First-principles data

According to HSE06 hybrid DFT, Ti on Hf's site next to a vacancy of O in HfO2 (Pca21) (charge +1, spin 1/2, on the O site with 4 Hf at a mean 2.18 Å, about C1 symmetry, nucleus: O with 3 Hf at 2.03 to 2.13 Å, 2.99 Å from the atom with the most spin) (remark: the electron may be partly the host's own) has a ¹⁷O HFC principal value Aii (lowest in magnitude) of -2.26 MHz, a principal component of A(¹⁷O) with the second-largest magnitude of -2.30 MHz, a principal component of A(¹⁷O) with the largest absolute value of -4.75 MHz and a core-polarization contribution to the ¹⁷O isotropic hyperfine coupling constant of 0.34 MHz.